* Ta₂HfSi₆ (C222, #21): r²SCAN+rVV10 (remark: doubtful: it includes the strain energy of another functional's geometry) formation energy per atom -0.49 eV atom⁻¹
* TiMoN₂ (P6̄m2, #187): r2SCAN formation energy per atom -1.08 eV atom⁻¹